DFT results

Crystal  Space group  experiment  Method  Remark  Formation energy [eV/atom]
Mn4GaC  I422  -  SevenNet-l3i5 (machine-learned potential)  not the ground state; doubtful: it relaxed to a cell whose proportions differ from the given one's by over 8%  0.2
ThOsH6  R-3m  -  PBEsol+SOC  -  -0.4
In2SnS5  P1  -  PET-OMAD-S (machine-learned potential)  -  -0.4
ZnIn3Ca  I4mm, No. 107  -  AM05  -  -0.2
AlZnAuTi  Pmmm, No. 47  -  PET-OMat-S (machine-learned potential)  -  -0.4
Zn2Au2MgBa  P-3m1, No. 164  -  DFT (LDA)  doubtful: it includes the strain energy of another functional's geometry  -0.5
Sc2BaTe4  Cccm, No. 66  -  DFT (LDA)  doubtful: it includes the strain energy of another functional's geometry  -1.2
AuK2H  R-3m, No. 166  -  rSCAN  doubtful: it includes the strain energy of another functional's geometry  -0.2
Ca8Pd3Au  P422  -  DFT (PBEsol)  -  -0.5
ordered In0.6Ga0.4P0.6Sb0.4  R3m, No. 160  -  WC  doubtful: it includes the strain energy of another functional's geometry  -0.1
SnAlS2  I4/mcm, No. 140  -  revTPSS  doubtful: it includes the strain energy of another functional's geometry  -0.7
AlLa2SrN  P4/mmm, No. 123  -  MACE-MPA-0 (machine-learned potential)  -  -0.7
NiLaP  I4_1md, No. 109  -  MACE-MPA-0 (machine-learned potential)  -  -1.2
NaRhSe2  P-3m1  -  MS2  -  -0.8
ordered Cs0.5K0.5CdAs  P-3m1, No. 164  -  MS2  doubtful: it includes the strain energy of another functional's geometry  -0.4
Co4MgTe2Se3  P1, No. 1  -  hybrid DFT (HSE06)  doubtful: it includes the strain energy of another functional's geometry  -0.2
ordered Mg0.25Cd0.5Zn0.25Te  R3m, No. 160  -  DFT (LDA)  -  -0.5
In2AlAg3Pd3Pt3  Cmm2, No. 35  -  PET-OMat-S (machine-learned potential)  -  -0.4
Ga3AgAs2Se2  P-4m2, No. 115  -  MS0  -  -0.4
AgInSnTe3Se  P1  -  MACE-MPA-0+D3(BJ) (machine-learned potential)  -  -0.2
InCuNiTi  F-43m, No. 216  -  DFT (PBEsol)  -  -0.3
Sn2PbZnP3Sb  P1, No. 1  -  DFT (r2SCAN)  -  0.0
Sc2S3  Pnma, No. 62  Sc2S3 (Fddd): formation enthalpy = -1171.5 kJ/mol (298 K)  SevenNet-l3i5 (machine-learned potential)  -  -1.8
Mn6Zn2CN  Fm-3m  -  DFT (r2SCAN)  -  -0.3